{"compound": "α-In2Se3-type monolayer of AlGaSSe2 with Se-Al-S-Ga-Se stacking from the bottom", "system": "relaxation started from the polar configuration with the tetrahedral metal site below the octahedral one", "method": "HSE06 on r2SCAN+rVV10 geometries", "remark": "not checked against measurements; the polar form has no barrier to reversal; another form is lower than the polar one", "out-of-plane 2D polarization (positive upward) [pC/m]": -12.99, "electrostatic potential step (vacuum above minus below) [V]": -1.467}